At the r2SCAN-D4/SMD//B3LYP-D4 level, the aqueous cleavage of the Hf-O bond of Hf(OH)3-OY(OH)2(H2O) (a cluster model of doped or mixed HfO2) by F⁻ (3 further explicit waters, etchant at 1 mol/L, a path on which the metal first binds the new group) (remark: this method missed its lab check; the change with temperature is unreliable; the metal has fewer neighbors than in many solids, so may react far more easily than its film; the metal may hold too few waters; ωB97M-V's barriers on metals are below measured ones; forms with a further bridge, which can be much lower, were left out) shows a log10 of the Eyring rate per bond in s⁻¹ (80 °C, 1 mol/L of etchant) of 5.2.
At the LC-ωPBE-D3(BJ)/SMD//B3LYP-D4 level, the aqueous cleavage of the B-O bond of [B(OH)3-OSiH3]⁻ (a cluster model of borosilicate glass) by H3PO4 (3 further explicit waters, etchant at 1 mol/L, dissociative path) (remark: this method missed its lab check; the change with temperature is unreliable) shows a log10 of the Eyring rate per bond in s⁻¹ (80 °C, 1 mol/L of etchant) of 7.0 and a log10 of the Eyring rate per bond in s⁻¹ (160 °C, 1 mol/L of etchant) of 8.0.
According to PBE0-D3(BJ)/SMD//B3LYP-D4, the aqueous cleavage of the Hf-O bond of Hf(OH)3-OTi(OH)3 (a cluster model of doped or mixed HfO2) by HF (3 further explicit waters, etchant at 1 mol/L, a path on which the metal first binds the new group) (remark: this method missed its lab check; the change with temperature is unreliable; the metal has fewer neighbors than in many solids, so may react far more easily than its film; the metal may hold too few waters; ωB97M-V's barriers on metals are below measured ones; forms with a further bridge, which can be much lower, were left out) has a log10 of the Eyring rate per bond in s⁻¹ (80 °C, 1 mol/L of etchant) of 3.3.
At the r2SCAN-D4/SMD//B3LYP-D4 level, the aqueous cleavage of the Si-O bond of Si(CH3)3-OSi(OH)3 (a cluster model of a silylated oxide or low-k film) by HF with HCl (with 3 extra waters treated explicitly, 1 mol L⁻¹ preassembled etchant, direct pathway involving no adduct) (remark: this method missed its lab check; the change with temperature is unreliable) shows a log10 of the Eyring rate per bond in s⁻¹ (80 °C, 1 mol/L of preassociated etchant) of -2.7.